Calculated properties

compound & space group & system & theory & remark & result \\
\hline
alpha-alumina & - & Mn substituting for Al (Mn_Al), charge 0, spin 2, about C1 symmetry, nucleus: O with 3 Al at 1.83 to 1.96 Å and 1 Mn at 2.08 Å, 2.08 Å from the atom with the most spin & r2SCAN on HSE06 geometries & in a test radical the isotropic part was over 25% off the all-electron value & isotropic ¹⁷O hyperfine constant A_iso -11.9 MHz; anisotropic ¹⁷O hyperfine coupling constant b (A∥ = a + 2b) -2.04 MHz \\
hafnium silicate & #141 & Y-H pair (Y_Hf–H_i), charge -1, spin 1/2, about C1 symmetry, nucleus: O with 1 Si at 1.62 Å, 1 Hf at 2.14 Å and 1 Y at 2.25 Å, 1.99 Å from the atom with the most spin & HSE06 & this charge is never the stable one & isotropic ¹⁷O hyperfine constant A_iso -56.5 MHz; anisotropic ¹⁷O hyperfine coupling constant b (A∥ = a + 2b) -12.3 MHz; nuclear quadrupole coupling constant of ¹⁷O -2.87 MHz; asymmetry of the EFG tensor 0.52; spin-up minus spin-down electron count in the atom's Voronoi cell 0.070 electrons; s contribution to the site's PAW-sphere spin magnetisation 0.007 electrons \\
bixbyite In2O3 & Ia-3 & Mg on In's site next to Zn on In's site, charge -1, spin 1/2, on the In site with 6 O at a mean 2.18 Å and the In site with 6 O at a mean 2.19 Å, about C1 symmetry, nucleus: O with 4 In at 2.15 to 2.25 Å, 2.71 Å from the atom with the most spin & DD-PBE0 on HSE06 geometries & this charge is never the stable one & isotropic ¹⁷O hyperfine constant A_iso -7.83 MHz; anisotropic ¹⁷O hyperfine coupling constant b (A∥ = a + 2b) -9.62 MHz; nuclear quadrupole coupling constant of ¹⁷O -1.07 MHz; spin-up minus spin-down electron count in the atom's Voronoi cell 0.051 electrons \\
cubic Y2O3 & Ia-3 & Co on Y's site, charge +2, spin 3, on the Y site with 6 O at a mean 2.28 Å, about C1 symmetry, nucleus: O with 3 Y at 2.25 to 2.35 Å, 2.85 Å from the atom with the most spin & PBEsol on HSE06 geometries & a lower, rearranged state exists & isotropic ¹⁷O hyperfine constant A_iso -3.53 MHz; anisotropic ¹⁷O hyperfine coupling constant b (A∥ = a + 2b) -14.6 MHz; nuclear quadrupole coupling constant of ¹⁷O -9.71 MHz; spin-up minus spin-down electron count in the atom's Voronoi cell 0.594 electrons \\
monoclinic hafnium oxide & #14 & Pb substituting for Hf (Pb_Hf), charge -1, spin 1/2, about C1 symmetry, nucleus: O with 2 Hf at 1.99 to 2.08 Å and 1 Pb at 2.16 Å, 2.16 Å from the atom with the most spin & DD-PBE0 on HSE06 geometries & this charge is never the stable one & isotropic ¹⁷O hyperfine constant A_iso -60.5 MHz; anisotropic ¹⁷O hyperfine coupling constant b (A∥ = a + 2b) -16.3 MHz; nuclear quadrupole coupling constant of ¹⁷O -1.94 MHz; spin-up minus spin-down electron count in the atom's Voronoi cell 0.097 electrons \\
α-quartz SiO2 & P3221 & B on Si's site next to S on O's site, charge +2, spin 1/2, about C1 symmetry, nucleus: O with 2 Si at 1.60 to 1.65 Å, 2.97 Å from the atom with the most spin & r2SCAN on HSE06 geometries & in a test radical the isotropic part was over 25% off the all-electron value & isotropic ¹⁷O hyperfine constant A_iso -10.7 MHz; anisotropic ¹⁷O hyperfine coupling constant b (A∥ = a + 2b) -2.40 MHz \\
rutile SnO2 & P42/mnm & Sb on Sn's site next to Zn on Sn's site, charge 0, spin 1/2, about Cs symmetry, nucleus: O with 2 Sn at 2.13 to 2.16 Å and 1 Zn at 2.27 Å, with the most spin & r2SCAN on HSE06 geometries & in a test radical the isotropic part was over 25% off the all-electron value & isotropic ¹⁷O hyperfine constant A_iso -93.6 MHz; anisotropic ¹⁷O hyperfine coupling constant b (A∥ = a + 2b) -116 MHz \\
monoclinic zirconia & #14 & Si-vacancy pair (Si_Zr–v_O), charge -1, spin 1/2, on the O site with 3 Zr at a mean 2.09 Å, about C1 symmetry, nucleus: O with 1 Si at 1.69 Å and 2 Zr at 2.10 to 2.22 Å, 1.69 Å from the atom with the most spin & DD-PBE0 on HSE06 geometries & - & isotropic ¹⁷O hyperfine constant A_iso -26.8 MHz; anisotropic ¹⁷O hyperfine coupling constant b (A∥ = a + 2b) -6.08 MHz; nuclear quadrupole coupling constant of ¹⁷O -2.92 MHz; spin-up minus spin-down electron count in the atom's Voronoi cell 0.039 electrons \\